When Zn<sub>4</sub>Se<sub>3</sub>Te (I-42m) is calculated with Stillinger-Weber (force field), the atomic volume is 24 Å³/atom. We ran HSE on a Ni<sub>2</sub>Cu(001) slab (C2/c) (4.0 Å film) (remark: doubtful: the cells may be in different spin or electronic states, so their differences needn't come from the stated change) and found that its net spin moment is 0.7 μB/atom. We ran HSE on La<sub>2</sub>Y<sub>2</sub>PtCu<sub>3</sub> (Pmm2) and found that its computed band gap E<sub>g</sub> is 0.0 eV. When BaCuSbSe<sub>3</sub> (P2<sub>1</sub>/m) is calculated with LDA (remark: doubtful), the direction-averaged hole mass m<sub>h</sub> (harmonic mean) is 1.290 m_e. When Ir<sub>2</sub>Rh<sub>3</sub>Pt<sub>2</sub> (C2/m) is calculated with r²SCAN, the atomic volume is 14 Å³/atom. When a neutral O vacancy (site 1 of 2) in Mg2PtGaO6 (R3) (40-atom cell, from the pure elements) is calculated with MACE-MPA-0 (machine-learned potential), the E<sub>form</sub> is 2.1 eV. When WIr<sub>5</sub>Al<sub>4</sub> (P4/mmm) is calculated with r²SCAN+D3(BJ)-ATM, the electronic DOS in a window of about ±0.2 eV centered on the Fermi energy is 0.205 states/eV per atom. When a neutral H interstitial in Sc5Sn2Sb (I4/mcm) (32-atom cell) is calculated with v2-sregTM, the electronic DOS in a window of about ±0.4 eV centered on the Fermi energy is 1.093 states/eV per atom. When Pt<sub>2</sub>Pd<sub>7</sub> (P-62m) is calculated with r²SCAN+SOC, the electronic DOS in a window of about ±0.4 eV centered on the Fermi energy is 1.581 states/eV per atom. When NaLiMn<sub>2</sub>Cl<sub>6</sub> (R3) is calculated with WC, the net spin moment is 1.0 μB/atom. We ran GGA-PBEsol on a TiMoSi(001) slab (Pnma) (12.0 Å film) and found that its work function φ is 4.5 eV. When a neutral Y vacancy (site 2 of 2) in CaY2HfP4 (P2/m) (32-atom cell) is calculated with MVS, the electronic DOS in a window of about ±0.4 eV centered on the Fermi energy is 0.330 states/eV per atom.